Computed values

Task: estimate the GLLB-SC result for Ge₃SiO₈ (C2) (+1% biaxial strain parallel to (001)).
Answer: hole effective mass (harmonic mean over directions) 3.363 mₑ

Q: What does PBEsol give for an atomically thin sheet of Sc₂Sb₂S₃Te₂Se?
A: The hole effective mass (harmonic mean over directions) is 0.182 mₑ.

Q: What does r2SCAN give for AlInGa₃N₅ (Cm) (remark: doubtful)?
A: The hole effective mass (harmonic mean over directions) is 0.658 mₑ.

Task: estimate the LAK result for Cd₄CCl₄ (I4/mmm).
Answer: hole effective mass (harmonic mean over directions) 1.611 mₑ